Calculated properties

The reaction [C6H6N]* + Si(OH)(OtBu)3 → OH* + [C6H6N]Si(OtBu)3* (Si(OH)(OtBu)3 = tris(tert-butoxy)(hydroxy)silane) at a full inhibitor layer of aniline (bound by aniline → C6H6N* + ½ H2; 1.9 per nm²) on clean ruthenium (0001) surface (1.57 nm² periodic slab model) was studied in r2SCAN+rVV10 (remark: not checked against measurements; an unconfirmed saddle), where its transition-state energy (relative to the separated reactants) equals -0.16 eV and its activation barrier (from the adsorbed state) equals 1.42 eV. The reaction [C4H9S]* + Hf(NMe2)4 → NMe2* + [C4H9S]Hf(NMe2)3 (Hf(NMe2)4 = tetrakis(dimethylamido)hafnium) at a full inhibitor layer of butanethiol (bound by BuSH + OH* → C4H9S* + H2O; 5.8 per nm²) on (0001) facet of hexagonal La2O3 bearing 10.0 hydroxyl (OH) groups per square nanometer (1.20 nm² periodic slab model) was studied in HSE06-D3(BJ)//r2SCAN+rVV10 (remark: not checked against measurements; from a constrained structure, not a true saddle; the slab has a lower form; the surface has many forms, and lower ones may exist), where its transition-state energy (relative to the separated reactants) equals 8.91 eV and its activation barrier (from the adsorbed state) equals 9.52 eV. Within HSE06-D3(BJ)//r2SCAN+rVV10, the reaction HfCl4 → HfCl3* + Cl* at a full inhibitor layer of methanethiol (bound by MeSH + OH* → CH3S* + H2O; 3.3 per nm²) on OH-terminated amorphous HfO2 (6.7 OH nm⁻²) (1.19 nm² periodic slab model) (remark: not checked against measurements; from a constrained structure, not a true saddle; one patch of a glass that a learned potential made; the constraint may raise the top) is found to have a transition-state energy (relative to the separated reactants) of -1.02 eV, an activation barrier (from the adsorbed state) of 0.77 eV and a shift of the transition-state energy by the inhibitor (inhibited less uninhibited surface, each at its best site) of 1.35 eV. The reaction Si2Cl6 → Si(SiCl3)Cl2* + Cl* at a full inhibitor layer of aniline (bound by aniline → C6H6N* + ½ H2; 5.4 per nm²), less one molecule per cell, on clean copper (111) surface (1.48 nm² periodic slab model) was studied in optB88-vdW//r2SCAN+rVV10 (remark: not checked against measurements), where its transition-state energy (relative to the separated reactants) equals 1.31 eV, its activation barrier (from the adsorbed state) equals 1.82 eV, its shift of the transition-state energy by the inhibitor (inhibited less uninhibited surface, each at its best site) equals 1.17 eV and its reaction energy (from the separated reactants to the adsorbed products) equals -0.58 eV. The reaction RuCpEt(CO)2 → Ru(C5H5)(CO)2* + Et* (RuCpEt(CO)2 = dicarbonyl(cyclopentadienyl)(ethyl)ruthenium) at a full inhibitor layer of acetylacetone (enol) (bound by Hacac → C5H7O2* + ½ H2; 3.4 per nm²), less one molecule per cell, on bare TiN(100) (1.78 nm² cell) was studied in optB88-vdW//r2SCAN+rVV10 (remark: not checked against measurements; its electronic state is in doubt), where its transition-state energy (relative to the separated reactants) equals 0.50 eV, its activation barrier (from the adsorbed state) equals 1.11 eV and its shift of the transition-state energy by the inhibitor (inhibited less uninhibited surface, each at its best site) equals 0.80 eV. The reaction [C4H9S]* + SiH2(NEt2)2 → NEt2* + [C4H9S]SiH2(NEt2) (SiH2(NEt2)2 = bis(diethylamino)silane) at a full inhibitor layer of butanethiol (bound by BuSH → C4H9S* + ½ H2; 6.1 per nm²), less one molecule per cell, on clean tungsten (110) surface (1.48 nm² periodic slab model) was studied in r2SCAN+rVV10 (remark: not checked against measurements; from a constrained structure, not a true saddle; the reference layer relaxed to a lower form), where its transition-state energy (relative to the separated reactants) equals 3.76 eV and its activation barrier (from the adsorbed state) equals 4.37 eV. The reaction MoCl5 → MoCl4* + Cl* at a full inhibitor layer of butanethiol (bound by BuSH → C4H9S* + ½ H2; 6.5 per nm²) on pristine NiAl(110) (0.92 nm² periodic slab model) was studied in optB88-vdW//r2SCAN+rVV10 (remark: not checked against measurements; a higher saddle may lie on the way; a surface atom is drawn up, over an unknown barrier; an unconfirmed saddle; the inhibitors move aside, over an unknown barrier), where its transition-state energy (relative to the separated reactants) equals 0.34 eV. Within ωB97M-V//r2SCAN+rVV10, the reaction O-H* + HfCl4 → O-HfCl3* + HCl at a full inhibitor layer of (dimethylamino)dimethyl(octyl)silane (bound by SiMe2(nOct)(NMe2) + H* → SiC10H23* + C2H7N; 2.8 per nm²) on OH-terminated amorphous SiO2 (4.1 OH nm⁻²) (1.45 nm² periodic slab model) (remark: not checked against measurements; one patch of a glass that a learned potential made; the slab has a lower form) is found to have a transition-state energy (relative to the separated reactants) of 1.17 eV, an activation barrier (from the adsorbed state) of 1.91 eV, a shift of the transition-state energy by the inhibitor (inhibited less uninhibited surface, each at its best site) of 1.89 eV, a reaction energy (from the separated reactants to the adsorbed products) of 1.01 eV and a reaction energy (from the separated reactants to the separated products) of 0.62 eV.